We ran r²SCAN on La₂InGa₂ (Cmmm) and found that its density is 6.66 g/cc, its decomposition energy (negative if stable) is 16 meV per atom, its cohesive energy of the solid is 3.92 eV/atom and its electronic DOS g(EF) is 0.53 per eV per atom.
We ran r²SCAN on LiVTc₂O₆ (R3) and found that its density is 5.66 g/cc, its decomposition energy (negative if stable) is 47 meV per atom and its cohesive energy of the solid is 5.58 eV/atom.